Pb2CdSnTe4 (space group R-3m, #166) was studied in r²SCAN, where its elastic modulus C13 equals 34.18 GPa, its elastic modulus C33 equals 66.23 GPa, its elastic modulus C44 equals 20.28 GPa, its Poisson's ratio (Hill) equals 0.321, its speed of sound (longitudinal, polycrystalline) equals 3.072 km/s and its shear sound speed (polycrystalline) equals 1.577 km/s.